DFT results

hydroxylated (101) face of α-cristobalite SiO2 with 4.9 OH nm⁻² present as single silanols, band of the Si-O stretch of O bonded to Hf and Si (mixed with the Hf-O stretch of O bonded to Hf and Si; one mode per cell) at the reacting site after the step O-HfBr3* + H2S → O-HfBr2(SH)* + HBr (earlier: HfBr4 binds at O-H and loses Br as HBr), computational cell 1.6 nm² in area by HSE06-D3(BJ) (remark: not checked against measurements; the product may have lower forms) => out-of-plane IR intensity per cell 310 km/mol